r2SCAN+D3(BJ) gives a 2D sheet of Sn<sub>3</sub>GeSSe<sub>7</sub> (#8) (2-layer slab) a mean electron effective mass of 0.32 electron masses.

M06-SX gives FrRbK2Br2Cl2 (P2/m) a mean electron effective mass of 0.39 electron masses.

PBEsol gives Li<sub>2</sub>CuSbS<sub>4</sub> (#7) a mean electron effective mass of 0.33 electron masses.

r2SCAN gives CaMgTeSO8 (P3m1) a mean electron effective mass of 0.59 electron masses.